{"compound": "Mg single atom + V_Se(top) in free-standing InSe monolayer", "system": "adsorption site on approach from below", "method": "r2SCAN+rVV10", "remark": "this method missed its lab check", "vertical displacement from the sheet midplane, upward positive [angstrom]": -3.69}
{"compound": "outward diffusion of C at the Pd(100) surface", "system": "1.6 C atoms/nm², from its most stable site up to 2.15 Å deep to that on the surface", "method": "RPBE on rescaled rev-vdW-DF2 geometries", "energy barrier for the entire pathway, neglecting zero-point vibrational energy [eV]": 0.84}